reaction (Cp)* → CHCHCHCHCH* on Al/Ru-terminated RuAl(110) by optB88-vdW//rev-vdW-DF2 (remark: not checked against measurements) => reaction energy with each species adsorbed separately 0.29 eV
the reaction Rh(Me-amd)(CO)* → Rh(Me-amd)* + CO* on Si-terminated MnP-type RhSi(011) (axes b < a < c) precovered with 15.2 Si per nm², 1.58 nm² cell, Me-amd: N,N'-dimethylacetamidinate by rev-vdW-DF2 (remark: this method puts whole depositions too far uphill; the surface itself rearranges; an adsorbed state may be short-lived) => reaction energy with each species adsorbed separately 0.65 eV
elementary step CCH2CHCC* + O* → CCHCHCC* + OH* on Ir(100) by r²SCAN+rVV10//rev-vdW-DF2 (remark: not checked against measurements) => reaction energy with each species adsorbed separately -0.27 eV
bare Rh(111) surface, reaction Et* → CH2=CH2* + H* (ligand's decomposition on a metal; following C2H6 → Et* + H), 0.99 nm² simulation cell by r²SCAN+rVV10 (remark: not checked against measurements; r2SCAN+rVV10's magnetism here may be an artefact) => ΔrE -0.29 eV, energy of reaction to the product, lowest-energy site found -0.43 eV
(110) surface of MgF2, ligand transfer F* + SiCl3(CH3) → Cl* + SiFCl2(CH3), which hands Cl to a top Mg atom (originally bonded to 5 F), in-plane supercell area: 1.58 nm2 by ωB97M-V//r²SCAN+rVV10 (remark: not checked against measurements; the ligand ends on another atom) => reaction energy from the deepest bound state found to the separated products 1.14 eV
bare Co(0001), reaction TiCl3* → TiCl2* + Cl* (further dissociation; following TiCl4 → TiCl3* + Cl*; the grafted Ti is bonded to seven Co of the surface), 0.84 nm² cell by RPBE//r²SCAN+rVV10 (remark: not checked against measurements) => ΔrE 0.43 eV, energy of reaction to the product, lowest-energy site found 0.31 eV
the reaction CH2C(C)CH* → CH2CC* + CH* on Al/Cu-terminated θ-CuAl2(101) by r²SCAN+rVV10//rev-vdW-DF2 (remark: not checked against measurements) => reaction energy with each species adsorbed separately 0.73 eV
*CH2CHNCCH2 → *CH2CNCCH2 + *H on the Co/Si-terminated CoSi2(110) facet by rev-vdW-DF2 (remark: not checked against measurements; the surface itself rearranges) => reaction energy with each species adsorbed separately 0.15 eV
splitting of surface-bound N2H4 into surface-bound NH2NH and H on the ruthenium (10-15) surface already carrying 1.8 cyclopentadienyl ligands per square nanometer, periodic surface cell of 1.69 square nanometres by r²SCAN+rVV10//rev-vdW-DF2 (remark: not checked against measurements) => reaction energy with each species adsorbed separately -0.66 eV
Al(CH3)3F* dissociation into Al(CH3)2F* and CH3* on Pt(111) by rev-vdW-DF2 (remark: this method puts whole depositions too far uphill; a bond is so stretched that an adsorbate may be little more than its pieces) => reaction energy with each species adsorbed separately -0.65 eV
fluorinated alpha-Al2O3(0001), 10.2 F/nm², ligand transfer F* + Al(CH3)3 → CH3* + AlF(CH3)2, which hands CH3 to a top Al atom (originally bonded to 2 O and 2 F; already with 1 CH3 in place of as many F), in-plane supercell area: 1.37 nm2 by RPBE//r²SCAN+rVV10 (remark: not checked against measurements; the ligand ends on another atom; the starting surface has a lower form) => reaction energy from the deepest bound state found to the separated products 0.94 eV
SiH4* → SiH3* + H* on the Si-terminated Mo3Si(110) surface with 3.0 CO/nm² preadsorbed, periodic surface cell of 1.35 square nanometres by RPBE//rev-vdW-DF2 (remark: not checked against measurements) => reaction energy with each species adsorbed separately 0.19 eV
reaction HfCpNCl2* → HfCpCl2* + N* on Hf/N-terminated HfN(100) by optB88-vdW//rev-vdW-DF2 (remark: this method puts whole depositions too far uphill) => reaction energy with each species adsorbed separately 1.84 eV
the reaction ZrF* + H* → Zr* + HF* on Al-terminated D023-ZrAl3(110) by optB88-vdW//rev-vdW-DF2 (remark: this method puts whole depositions too far uphill) => reaction energy with each species adsorbed separately 2.67 eV
the reaction CH2NH* → CH2N* + H* on Al-terminated NiAl(100) by r²SCAN+rVV10//rev-vdW-DF2 (remark: not checked against measurements) => reaction energy with each species adsorbed separately 0.47 eV
bare Al(111), reaction W(CO)5* → W(CO)4* + CO* (further dissociation; following W(CO)6 → W(CO)5* + CO*; the grafted W is bonded to three Al of the surface), 1.10 nm² cell by RPBE//r²SCAN+rVV10 (remark: not checked against measurements) => ΔrE 0.65 eV, energy of reaction to the product, lowest-energy site found 0.51 eV
splitting of SiClN(CH3)2* into N(CH3)2* + SiCl* on the mixed silicon/titanium-terminated Ti5Si3(0001) surface by RPBE//rev-vdW-DF2 (remark: not checked against measurements; the program warned about an electronic state) => reaction energy with each species adsorbed separately 0.49 eV
SiH4* → SiH3* + H* on Ni-precovered, Si-terminated NiSi2(111) (15.6 Ni/nm²), periodic surface cell of 1.15 square nanometres by optB88-vdW//rev-vdW-DF2 (remark: not checked against measurements) => reaction energy with each species adsorbed separately -0.13 eV
(2×1)-O/W(110) with 1/2 ML of O at 3-fold sites, reaction AlMe3 → AlMe2* + Me* (dissociative adsorption), 1.13 nm² simulation cell by RPBE//r²SCAN+rVV10 (remark: not checked against measurements) => energy of the product relative to the separated reactants -0.71 eV, ΔE_rxn from the separated reactants to the product, at the most favourable site found -0.77 eV
hydroxylated hexagonal La2O3(0001), with 10.0 OH per nm², reaction O-H* + O-AlEt2* → (O)2AlEt* + C2H6 (later ligand exchange; following O-H* + AlEt3 → O-AlEt2* + C2H6; the grafted Al is bonded to one O and one OH of the surface), 1.20 nm² cell by HSE06-D3(BJ)//r²SCAN+rVV10 (remark: not checked against measurements; may be largely strain; other bonds change too) => reaction energy with products at infinite separation -0.50 eV, reaction energy to the adsorbed products, before desorption -0.83 eV, energy required to desorb the gaseous product 0.33 eV
SiH3Cl(ads) → SiH2Cl(ads) + H(ads) on Si-terminated PtSi(011), axes b < a < c, at an Cl precoverage of 6.3 nm⁻², periodic surface cell of 1.58 square nanometres by RPBE//rev-vdW-DF2 (remark: not checked against measurements; the surface itself rearranges) => reaction energy with each species adsorbed separately 0.53 eV
splitting of chemisorbed SiF3I into adsorbed SiF2I and a fluorine adatom on Si-terminated Mo5Si3(110) by RPBE//rev-vdW-DF2 (remark: not checked against measurements) => reaction energy with each species adsorbed separately -0.54 eV
dissociation of adsorbed SiBrCl2 into adsorbed SiCl2 and adsorbed Br on the Si-terminated (021) surface of ZrSi2 (c < a < b setting) by rev-vdW-DF2 (remark: not checked against measurements) => reaction energy with each species adsorbed separately -0.78 eV
elementary step SiH3Cl* → SiH2Cl* + H* on the Si-terminated (10-12) surface of TaSi2 at a preadsorbed Si coverage of 11.8 nm⁻², periodic surface cell of 1.53 square nanometres by optB88-vdW//rev-vdW-DF2 (remark: not checked against measurements) => reaction energy with each species adsorbed separately -1.05 eV
AlN(0001) with H covering the rest of the surface, reaction SiH2Cl2(g) + NH2* → NH(SiH2Cl)* + HCl(g) (exchange with a surface group; the molecule's Si atom gives one of its own H atoms to the leaving group, and takes the surface's) at a surface Al atom, H on three top atoms in four, a neighbouring Al bears H, 1.00 nm² cell by RPBE//r²SCAN+rVV10 (remark: not checked against measurements; the surface rearranged as it relaxed) => E(separated products) − E(separated reactants) 0.54 eV
reaction AlCpI* → AlI* + (Cp)* on Al-terminated Ni2Al3(10-11) by optB88-vdW//rev-vdW-DF2 (remark: this method puts whole depositions too far uphill) => reaction energy with each species adsorbed separately -0.57 eV
SiH3CH3* → CH3* + SiH3* step on Si-terminated tetragonal-phase MoSi2(112) at an Cl pre-coverage of 8.1 nm⁻², periodic surface cell of 1.24 square nanometres by optB88-vdW//rev-vdW-DF2 (remark: not checked against measurements; the surface itself rearranges; the layer rearranges into a higher form than its reference, and a lower one may exist; the layer has a lower arrangement that the search missed; may include a further rebuilding of the surface) => reaction energy with each species adsorbed separately 0.93 eV
dimerized Si0.5Ge0.5(100)-(2×1) with all dimer atoms singly capped by chlorine, etch step (*Si)2SiCl2 + HCl(g) → (*Si)SiCl3 + *SiH (HCl breaking the Si-Si back bond; once the site has reacted with 1 HCl), reactant geometry at Si: r(Si–Cl) = 2.06, 2.07 Å and r(Si–Si) = 2.36, 2.38 Å, scissile bond 2.38 Å, A_cell = 1.22 nm² by HSE06-D3(BJ)//r²SCAN+rVV10 with a ωB97M-V cluster correction (remark: not checked against measurements; includes the strain of a crowded layer; one random arrangement of the alloy; other bonds change too) => E(product) − E(separated reactants) 0.84 eV
otherwise clean Si(001)-2×1, with one C atom in the nearest like top site that isn't bonded to the site, reaction SiH2Cl* → SiH2* + Cl* (decomposition of an adsorbed fragment; the group's Cl moves to a surface Si atom that is three or more bonds from its site, and its Si atom bonds to a surface Si atom that is two bonds from its site) at the two atoms of one dimer (Si-SiH2Cl and Si-Cl), 2.36 nm² cell by rev-vdW-DF2//r²SCAN+rVV10 (remark: not checked against measurements; the reference surface relaxed to a lower form) => energy of reaction to the product, lowest-energy site found -0.56 eV
glassy As2Se3, reaction Se-Se + H2O → Se-OH + H-Se of one molecule with one Se-Se bond, selected Se–Se bond, r = 2.36 Å, low TS energy, attacked Se bound to 1 Se and 1 As, leaving Se bound to 1 Se and 1 As at 99° to the bond by r²SCAN on r²SCAN+rVV10 geometries (remark: the same calculation in r2SCAN+rVV10 missed its lab check on reaction energies; a learned potential made the glass) => ΔEr with respect to the isolated gas molecule and the empty glass host (exothermic if < 0) 1.23 eV
Si40C44H60 model of a-SiC:H at 42 at% H, reaction Si-H + H2S → Si-SH + H2 of one molecule with one Si-H bond, local environment of one 1.5 Å bond selected for an energetically low transition state: target Si linked to 1 H and 3 C, outgoing H to 1 Si by r²SCAN on r²SCAN+rVV10 geometries (remark: the same calculation in r2SCAN+rVV10 missed its lab check on reaction energies; the glass is a bond-switching model) => reaction energy ΔE (from the isolated molecule and bare glass, byproduct released as gas, negative if favorable) -0.23 eV
a-SiOCN containing 11 at.% H (Si40O40N18C10H14 cell), reaction Si-O + HCl → Si-Cl + H-O of one molecule with one Si-O bond, at one 1.63 Å bond selected for low transition-state and product energies, attacked Si coordinated by 4 O, leaving O by 2 Si, Si–O–Si angle 144° by rev-vdW-DF2 on r²SCAN+rVV10 geometries (remark: the same calculation in r2SCAN+rVV10 missed its lab check on reaction energies; the glass is a bond-switching model) => ΔEr with respect to the isolated gas molecule and the empty glass host (exothermic if < 0) -0.31 eV